Calculated properties

| crystal | symmetry | theory | result |
|---|---|---|---|
| PtAu2Zn4 | Cmmm | r²SCAN | formation energy -0.3 eV per atom |
| Ba3LaTa2O9 | P-3m1 | r²SCAN | field gradient Vzz (La) -14.6 ×10²¹ V/m²; field gradient's asymmetry (La) 0.00; quadrupole coupling size (La) 72.6 MHz; highest NQR line (La) 15.5 MHz; field gradient Vzz (Ta) 3.60 ×10²¹ V/m²; field gradient's asymmetry (Ta) 0.00 |
| Ba3SrPd | Pm-3m | r²SCAN | unscreened plasma energy of free electrons 2.46 eV; lowest plasmon 5.34 eV; plasmonic quality −ε1/ε2 at 633 nm 0.94; sunlight absorbed by an opaque piece 45 %; daylight through a 10 nm film 60 %; mean interband ε2 from 800 to 2500 nm 24 |
| Ba5Bi2O2 | C2/m | r²SCAN+rVV10 | bulk over shear modulus 2.05; longitudinal sound speed 2.84 km/s; transverse sound speed 1.54 km/s; mean sound speed 1.72 km/s; Debye temperature 158 K; minimum lattice thermal conductivity 0.31 W/(m K) |
| CrFe2 | P-3m1 | r²SCAN | unscreened plasma energy of free electrons 5.26 eV; least unscreened plasma energy over polarisations 4.77 eV; lowest plasmon 12.63 eV; sunlight absorbed by an opaque piece 38 %; daylight through a 10 nm film 15 %; width of hyperbolic range 0.00 eV |
| Cu5ZnGa2 | I4/mmm | r²SCAN | electrons per atom (filled shells, Ga 4p) 2.9; band centre from the Fermi level (filled shells, Ga 4p) -4.17 eV |
| HgMoO4 | C2/c | r²SCAN | electron effective mass 0.86 electron masses |
| Sr(SH)I | P6_3mc | r²SCAN+rVV10 | electron effective mass 0.64 electron masses |